DFT results

At the DFT (r2SCAN) level, the Y3Ta–a-HfO2 interface (remark: a learned potential made the glass) shows a work function of the metal surface exposed by separating the interface of 3.02 eV.

At the DFT (r2SCAN) level, the Mg–a-HfSiO4 interface (remark: a learned potential made the glass) shows a work function of the metal surface exposed by separating the interface of 3.52 eV.

At the DFT (r2SCAN) level, the Pd3Hf–a-Al2O3 interface (remark: a learned potential made the glass) shows a work function of the metal surface exposed by separating the interface of 4.25 eV and a work per unit area to separate the interface without relaxation of 1.52 J/m².

At the DFT (r2SCAN) level, the CaY–a-HfO2 interface (remark: a learned potential made the glass) shows a work function of the metal surface exposed by separating the interface of 2.96 eV.

At the DFT (r2SCAN) level, the LaPt–a-HfO2 interface (remark: a learned potential made the glass) shows a work function of the metal surface exposed by separating the interface of 2.63 eV and a work per unit area to separate the interface without relaxation of 2.82 J/m².

At the DFT (r2SCAN) level, Pt3Ir on amorphous HfSiO4 (remark: a learned potential made the glass) shows a work function of the metal surface exposed by separating the interface of 5.33 eV and a work per unit area to separate the interface without relaxation of 0.686 J/m².

At the DFT (r2SCAN) level, the PtSi3–a-HfO2 interface (remark: a learned potential made the glass) shows a work function of the metal surface exposed by separating the interface of 4.76 eV and a work per unit area to separate the interface without relaxation of 2.30 J/m².

According to DFT (r2SCAN), the Pd–a-HfO2 interface (remark: a learned potential made the glass) has a work function of the metal surface exposed by separating the interface of 4.92 eV and a work per unit area to separate the interface without relaxation of 1.27 J/m².